{"compound": "Ba2SbBr", "space_group": "R-3m", "method": "PET-OMAD-S (machine-learned potential)", "bulk modulus B0 [GPa]": 22}
{"compound": "LaGaSe2", "space_group": "Pmn21", "method": "HISS", "bulk modulus B0 [GPa]": 60}
{"compound": "WPt2Ni2", "space_group": "C2/m", "method": "DFT-HSE06", "bulk modulus B0 [GPa]": 281}
{"compound": "ZrTiSe4Br4", "space_group": "C2", "method": "rVV10", "bulk modulus B0 [GPa]": 26}
{"compound": "SnSi2Ge3N8", "space_group": "Pm", "method": "DFT-PBEsol", "bulk modulus B0 [GPa]": 183}
{"compound": "Li2Mg2AsP", "space_group": "P-4m2", "system": "1 + 1 superlattice", "method": "PET-OMAD-S (machine-learned potential)", "bulk modulus B0 [GPa]": 47}
{"compound": "B3PAsSb", "space_group": "Cm", "method": "PET-OMat-S (machine-learned potential)", "bulk modulus B0 [GPa]": 122}
{"compound": "Ta2FeMo2Ni", "space_group": "C2/m", "method": "DFT-PBEsol", "bulk modulus B0 [GPa]": 253}
{"compound": "In3Al3NP5", "space_group": "P3m1", "method": "PET-OMat-S (machine-learned potential)", "bulk modulus B0 [GPa]": 76}
{"compound": "FrAgCu2TeSe", "space_group": "Cm", "system": "(1,1) superlattice", "method": "DFT-PBEsol", "bulk modulus B0 [GPa]": 16}
{"compound": "NbMoPd", "space_group": "P4/nmm", "method": "DFT-HSE06", "bulk modulus B0 [GPa]": 229}
{"compound": "MgPt2Ga", "space_group": "I4/mmm", "method": "PET-OMat-S (machine-learned potential)", "bulk modulus B0 [GPa]": 149}
{"compound": "RbMgAsCl6", "space_group": "P312", "method": "DFT-PBEsol", "bulk modulus B0 [GPa]": 17}
{"compound": "BaCaLa2Cu", "space_group": "P4/mmm", "method": "PET-OMAD-S (machine-learned potential)", "bulk modulus B0 [GPa]": 23}
{"compound": "TaW5", "space_group": "Cmmm", "method": "DFT-r2SCAN", "bulk modulus B0 [GPa]": 300}
{"compound": "CsRb3Te2", "space_group": "P-4m2", "method": "WC", "bulk modulus B0 [GPa]": 12}
{"compound": "Ti2Ru3PtAl2", "space_group": "I-4m2", "method": "DFT-PBEsol", "bulk modulus B0 [GPa]": 229}
{"compound": "Ca2Ga2O5", "space_group": "Fmmm", "method": "DFT-PBEsol", "bulk modulus B0 [GPa]": 130}
{"compound": "MoPd2Zn", "space_group": "I4/mmm", "method": "DFT-r2SCAN", "bulk modulus B0 [GPa]": 202}
{"compound": "TiPtPd2", "space_group": "P4/mmm", "method": "PET-OMAD-S (machine-learned potential)", "bulk modulus B0 [GPa]": 202}
{"compound": "W2SnS3Se3", "space_group": "Cm", "method": "PET-OMAD-S+D3(BJ) (machine-learned potential)", "bulk modulus B0 [GPa]": 60}
{"compound": "Nb2VCu", "space_group": "Ama2", "method": "SevenNet-0 (machine-learned potential)", "bulk modulus B0 [GPa]": 177}
{"compound": "Ta3Ir", "space_group": "Pm-3n", "method": "PET-OMAD-S (machine-learned potential)", "bulk modulus B0 [GPa]": 237}
{"compound": "ordered HgBr1.5I0.5", "space_group": "Cm", "method": "DFT (LDA)", "bulk modulus B0 [GPa]": 15}
{"compound": "Zn4In3HgAl4", "space_group": "I4mm", "method": "DFT-PBEsol", "bulk modulus B0 [GPa]": 65}
{"compound": "PbCr2O6", "space_group": "P-31m", "method": "DFT-PBEsol", "bulk modulus B0 [GPa]": 94}
{"compound": "HfTi5C3", "space_group": "P31m", "method": "PET-OMAD-S (machine-learned potential)", "bulk modulus B0 [GPa]": 138}
{"compound": "Hf6NiGa2", "space_group": "P-62m", "method": "DFT-PBEsol", "bulk modulus B0 [GPa]": 129}
{"compound": "AgTlSTe", "space_group": "I2_12_12_1", "method": "DFT-PBEsol", "bulk modulus B0 [GPa]": 46}
{"compound": "Be2Zn2Se3Te", "space_group": "R3m", "method": "PET-OMAD-S (machine-learned potential)", "bulk modulus B0 [GPa]": 63}
{"compound": "Mg4O3F2", "space_group": "C2/m", "method": "PET-OMAD-S (machine-learned potential)", "bulk modulus B0 [GPa]": 115}
{"compound": "AlPOSe3", "space_group": "P1", "method": "MACE-MPA-0+D3(BJ) (machine-learned potential)", "bulk modulus B0 [GPa]": 26}